Computed values

Crystal	Space group	System	Functional	Result
InSbSe	Pm, No. 6	substitutional Cl impurity at the Se site, Wyckoff 1b, (x, y, z) = (0.08, 0.5, 0.81)	HSE06	ε(+1/−1) − E$_v$ 1.11 eV; E$_c$ − ε(+1/−1) 0.25 eV
Cu2HgSnSe3S	Cm	La on Hg's site	r2SCAN with HSE06 band edges	ε(+1/0) − E$_v$ 0.40 eV; E$_c$ − ε(+1/0) 0.01 eV